Simulation summary

V_O with added N near the a-SiO2/a-InGaZnO4 interface, 0.3 Å from interface 1 on the amorphous SiO2 side by HISS (remark: one site in one model; a nearby site is lower; a lower state of another sort isn't counted; includes a wider rearrangement of the stack; not checked against measurements) -> detachment energy of nitrogen as a free atom, with the charge state staying at +2 2.52 eV, binding energy Eb referenced to an isolated N atom, positive for a bound state, for the Fermi level at the middle of the amorphous InGaZnO4 band gap 3.45 eV